- Au2Ag2Al (I4/mmm): HSE DOS within ~0.2 eV of EF 0.225 states/eV per atom
- WIrTiAl (F-43m): OFR2 enthalpy of formation -0.2 eV per atom
- BaMgOS (P6_3mc): r2SCAN+D3(BJ)-ATM (remark: without LO-TO splitting) maximum zone-center phonon frequency (no LO-TO splitting) 654 cm-1
- GaAl2As2Sb (I-4m2): DFT-LDA volume per atom 24 Å3/atom
- LuScB2O6 (R-3), +1% uniaxial strain along [0001]: GGA-PBEsol (remark: without LO-TO splitting) maximum zone-center phonon frequency (no LO-TO splitting) 1228 cm-1
- BaAg2HfSe3S (P1): PET-OMat-S+D3(BJ) (machine-learned potential) volume per atom 27 Å3/atom
- Cs3AgTe (P6_3/m), -1.5% uniaxial strain along [0001]: r²SCAN volume per atom 49 Å3/atom
- AgCu2AsSe4 (Pmn2_1), on the lattice of AgCu2AsS4: MACE-MPA-0 (machine-learned potential) min. optical phonon freq. at Γ (imag. as negative) -41.59 cm-1